First-principles data

1. Ag1 F6 V1 (space group R3̄): r2SCAN E_f -2.56 eV/atom
2. Fe1 O6 Pd2 (space group P3): r2SCAN+U E_f -0.72 eV/atom
3. La1 O6 Os1 Ti1 (space group P4₂/m): r2SCAN E_f -2.60 eV/atom
4. ZrTaN2 (space group P63/mmc): PBE E_f -1.33 eV/atom
5. Ba4 Ce1 Mn3 O12 (space group R3̄m): PBE E_f -2.53 eV/atom
6. As2 Ba1 Li4 (space group R3̄m): r2SCAN E_f -0.99 eV/atom
7. KLaAlF7 (space group P21): r2SCANh E_f -4.02 eV/atom
8. Cu2 Li4 Se3 (space group I4/mmm): r2SCANh E_f -1.01 eV/atom
9. NiSi3P4 (space group I-42m): r2SCAN E_f -0.30 eV/atom
10. Ba4 Hg5 I2 O8 (space group P1̄): r2SCAN E_f -1.55 eV/atom
11. Pt1 Yb1 (space group Pm3̄m): r2SCAN E_f -1.17 eV/atom
12. Ga1 Os1 Sc2 (space group Fm3̄m): r2SCAN E_f -0.58 eV/atom
13. F2 I2 Sn1 (space group I4/mmm): r2SCAN+rVV10 E_f -1.53 eV/atom
14. TiMoNi2B2 (space group Pmn21): r2SCAN E_f -0.60 eV/atom
15. half-Heusler ZrNiGe (space group F-43m): PBE E_f -0.79 eV/atom
16. Cl3 Rb1 V1 (space group Pm3̄m): r2SCAN+U E_f -1.88 eV/atom
17. Ca2 Co3 Ge5 (space group Ibam): r2SCAN E_f -0.36 eV/atom
18. Ca2CrVO6 (space group Ima2): r2SCAN+U E_f -2.84 eV/atom
19. potassium azide (space group C2/m): r2SCAN+rVV10 E_f -0.22 eV/atom [experimental value: KN3 (I4/mcm): formation enthalpy = -0.33 kcal/mol]
20. NaRh(CN)2 (space group Cm): r2SCAN E_f -0.15 eV/atom
21. Al1 Co1 O6 Pr2 (space group P2/c): r2SCAN E_f -3.02 eV/atom
22. Nb3Ni (space group Pm-3n): r2SCAN E_f -0.07 eV/atom
23. Mg7Pd (space group C2/m): r2SCAN E_f -0.16 eV/atom
24. Ni2 Pu1 Si2 (space group I4/mmm): r2SCAN E_f -0.74 eV/atom